Simulation summary

Q: What does r2SCAN ΔSCF on r2SCAN+rVV10 geometries give for a surface Zn atom (bonded to 3 O, and to S of the adsorbate; 1.1 Å below the adsorbate-free surface's top heavy atom) beside reacted EtSH (split into C2H5S (on Zn) and H (on O)) on hydroxylated wurtzite ZnO(0001) (5.6 bridging OH/nm²) (coverage 0.92 per nm²) (remark: its lab check passed, but had no case like this; the slab has an unscreened polarization field; the slab's own field lowers the top's lines by roughly 0.2 eV against the substrate's; other products may be lower)?
A: The Zn 2p3/2 chemical shift referenced to the substrate's own Zn 2p3/2 line is 0.41 eV and the initial-state Zn 2p3/2 chemical shift referenced to the substrate signal is 0.53 eV.

Task: estimate the r2SCAN ΔSCF on r2SCAN+rVV10 geometries result for a surface Zn atom (bonded to 3 O, and to O of the adsorbate; 1.6 Å below the adsorbate-free surface's top heavy atom) beside intact adsorbed hexafluoroacetylacetone (enol) on bare non-crystalline InGaZnO4 (coverage 0.86 per nm²) (remark: its lab check passed, but had no case like this; one small patch, and a learned potential made the glass; at best metastable, as a reacted form is lower; a bond of the surface opens).
Answer: Zn 2p3/2 chemical shift referenced to the substrate's own Zn 2p3/2 line 0.14 eV, initial-state Zn 2p3/2 chemical shift referenced to the substrate signal -0.06 eV and core-hole screening contribution to the Zn 2p3/2 BE shift relative to the substrate signal 0.20 eV